According to HSE06, CrMnTl₂S₄ in Fddd, No. 70 has a calculated least direct gap of 1.56 eV.
According to r2SCAN, InZnMg₆ in P4/mmm, No. 123 has a field gradient Vzz (In) of 1.51 ×10²¹ V/m², a field gradient's asymmetry (In) of 0.00, a quadrupole coupling size (In) of 28.1 MHz and a highest NQR line (In) of 4.69 MHz.
At the r2SCAN level, FeAs2 in Pnnm shows a mean Bader basin volume (Fe) of 10.7 Å³ and a mean Bader basin volume (As) of 17.1 Å³.
At the HSE06 level, AuYSrTe₂Se in Cmcm, No. 63 shows a calculated least direct gap of 1.47 eV, a calculated band gap with spin-orbit coupling of 1.25 eV and a calculated least direct gap with spin-orbit coupling of 1.32 eV.
According to r2SCAN, CuSc₃C₂ in P6₃/mmc, No. 194 has an absorption of a small sphere in water (400 to 700 nm) of 19 μm²/μm³ and an absorption of a small sphere in water (700 to 1350 nm) of 2.5 μm²/μm³.
At the HSE06 level, LaCuPBr in R-3m shows a calculated band gap of 1.43 eV.
According to r2SCAN, SrP₂O₆ in P1̄, No. 2 has a field gradient Vzz (Sr) of -5.27 ×10²¹ V/m², a field gradient's asymmetry (Sr) of 0.66, a quadrupole coupling size (Sr) of 38.8 MHz and a highest NQR line (Sr) of 6.24 MHz.
According to r2SCAN, Pd₉Sc₂La in P4/mmm, No. 123 has a resistivity times mean free path along worst axis of 22.9 ×10⁻¹⁶ Ω m².